When RhPd2PtGe2 (space group Pmc21) is calculated with r2SCAN, the field gradient's asymmetry (Rh) is 0.87, the field gradient Vzz (Pt) is -5.15 ×10²¹ V/m² and the field gradient's asymmetry (Pt) is 0.91.